Q: What does DFT (r2SCAN) give for Ag$_6$TeF$_{12}$ [R$\bar{3}$]?
A: The silver 4d density of states at the Fermi energy per eV per silver atom is 0.80, the tellurium 5s density of states at the Fermi energy per eV per tellurium atom is 0.092, the tellurium 5p density of states at the Fermi energy per eV per tellurium atom is 0.026 and the fluorine 2p density of states at the Fermi energy per eV per fluorine atom is 0.18.